DFT results

1. amorphous InGaZnO4 of low density (5.53 g/cm³), Ga atom (bonded to 5 O at 1.84 to 2.26 Å), defect-free, quenched sample 8: LAK on r²SCAN geometries (remark: such values missed their lab check; a learned potential made the glass) ⁷¹Ga C_Q -14.4 MHz
2. amorphous ternary oxide containing gallium and zinc in a mole ratio of 5 to 1, Ga atom (bonded to 4 O; 2.49 Å from the defect) at an O vacancy (charge 0; the missing O was bonded to 3 Ga; nearest metals Ga at 1.5 Å, Ga at 1.9 Å, Ga at 2.5 Å, Ga at 3.1 Å and Ga at 3.5 Å): r2SCAN meta-GGA (remark: such values missed their lab check; a learned potential made the glass) ⁷¹Ga C_Q -25.4 MHz, electric-field-gradient (EFG) asymmetry η 0.46
3. amorphous In-Ga-Zn oxide (In:Ga:Zn = 1:2:1), Ga atom (bonded to 4 O; 3.46 Å from the defect) at an O vacancy holding one H (charge -1; as H on metal; the missing O was bonded to 1 In, 1 Ga and 1 Zn; nearest metals In at 2.0 Å, Zn at 2.1 Å, Ga at 2.6 Å, Ga at 3.2 Å and Zn at 3.5 Å): LAK on r²SCAN geometries (remark: such values missed their lab check; a learned potential made the glass; metals trap two of the electrons, and in HSE06 such forms are almost never as stable as charge +1; includes a lasting rearrangement of the glass) ⁷¹Ga C_Q 18.8 MHz
4. amorphous phase of In-Ga-Zn-O with 2:1:2 cation stoichiometry, Ga atom (bonded to 5 O; 2.32 Å from the defect) at interstitial H (charge -1; as a hydroxyl; nearest metals Ga at 2.3 Å, In at 2.4 Å, Zn at 2.7 Å, In at 2.7 Å and Zn at 2.8 Å): r2SCAN meta-GGA (remark: such values missed their lab check; a learned potential made the glass; it may ionize in a larger cell; metals trap two of the electrons, and in HSE06 such forms are almost never as stable as charge +1) ⁷¹Ga C_Q -41.2 MHz, electric-field-gradient (EFG) asymmetry η 0.42
5. amorphous phase of In-Ga-Zn-O with 2:2:1 cation stoichiometry, Ga atom (bonded to 5 O; 3.87 Å from the defect) at interstitial H (charge -1; as H on metal; nearest metals In at 2.0 Å, Ga at 2.1 Å, In at 2.2 Å, Ga at 2.6 Å and Ga at 3.0 Å): HSE06 on r²SCAN geometries (remark: such values missed their lab check; a learned potential made the glass; usually not the lowest form at this charge) ⁷¹Ga C_Q -20.3 MHz
6. amorphous Ga2O3, Ga atom (bonded to 5 O; to 4 O without the defect; 3.91 Å from the defect) at an O vacancy (charge 0; the missing O was bonded to 3 Ga; nearest metals Ga at 1.7 Å, Ga at 1.9 Å, Ga at 3.1 Å, Ga at 3.2 Å and Ga at 3.7 Å): r2SCAN meta-GGA (remark: such values missed their lab check; a learned potential made the glass; includes a lasting rearrangement of the glass) ⁷¹Ga C_Q 13.1 MHz, electric-field-gradient (EFG) asymmetry η 0.25
7. amorphous ternary oxide containing indium and gallium in a mole ratio of 2 to 1, Ga atom (bonded to 5 O at 1.88 to 2.22 Å), quenched structure 1, no defects: LAK on r²SCAN geometries (remark: such values missed their lab check; a learned potential made the glass) ⁷¹Ga C_Q -22.6 MHz
8. amorphous In-Ga-Zn oxide (In:Ga:Zn = 1:3:2), Ga atom (bonded to 4 O at 1.79 to 1.86 Å) (the higher in coupling of 2 such), defect-free, quenched sample 1: r²SCAN with semicore states (remark: such values missed their lab check; a learned potential made the glass) ⁷¹Ga C_Q 18.3 MHz
9. amorphous ternary oxide containing indium and gallium in a mole ratio of 1 to 1, Ga atom (bonded to 4 O at 1.80 to 1.89 Å) (the lower in coupling of 2 such), quenched structure 4, no defects: HSE06 on r²SCAN geometries (remark: such values missed their lab check; a learned potential made the glass) ⁷¹Ga C_Q -16.9 MHz
10. amorphous phase of In-Ga-Zn-O with 1:1:4 cation stoichiometry, Ga atom (bonded to 4 O; 3.74 Å from the defect) at an O vacancy (charge 0; the missing O was bonded to 2 In and 2 Zn; nearest metals In at 1.8 Å, In at 2.2 Å, Zn at 2.4 Å, Zn at 3.0 Å and Zn at 3.4 Å): HSE06 on r²SCAN geometries (remark: such values missed their lab check; a learned potential made the glass; it may ionize in a larger cell) ⁷¹Ga C_Q 14.1 MHz
11. amorphous phase of In-Ga-Zn-O with 4:2:3 cation stoichiometry, Ga atom (bonded to 4 O; 3.57 Å from the defect) at an O vacancy (charge +2; the missing O was bonded to 1 Ga and 2 Zn; nearest metals Zn at 2.0 Å, Ga at 2.1 Å, Zn at 2.3 Å, In at 3.5 Å and Ga at 3.6 Å): LAK on r²SCAN geometries (remark: such values missed their lab check; a learned potential made the glass) ⁷¹Ga C_Q 19.2 MHz
12. amorphous phase of In-Ga-Zn-O with 1:4:1 cation stoichiometry, Ga atom (bonded to 5 O at 1.85 to 2.08 Å), quenched structure 1, no defects: r2SCAN meta-GGA (remark: such values missed their lab check; a learned potential made the glass) ⁷¹Ga C_Q -12.7 MHz, electric-field-gradient (EFG) asymmetry η 0.57
13. amorphous In-Ga-Zn oxide (In:Ga:Zn = 2:1:1), Ga atom (bonded to 4 O; 2.59 Å from the defect) at interstitial H (charge +1; as a hydroxyl; nearest metals In at 2.6 Å, Ga at 2.6 Å, In at 2.6 Å, Ga at 2.6 Å and In at 2.9 Å): HSE06 on r²SCAN geometries (remark: such values missed their lab check; a learned potential made the glass; includes a lasting rearrangement of the glass) ⁷¹Ga C_Q -15.1 MHz